When Rh3MnSr2Sb4 [P-4m2, tetragonal] is calculated with r2SCAN, the 5p orbital population per Sb atom (occupied states) is 3.7 and the EF-referenced center of mass of the occupied Sb 5p partial DOS is -3.44 eV.
We ran r²SCAN+rVV10 on AuMnCs2S4 [Amm2, orthorhombic] and found that its me* along a is 0.29 m_0, its electron effective mass along b is 2.6 m_0 and its c-axis electron effective mass is 3.6 m_0.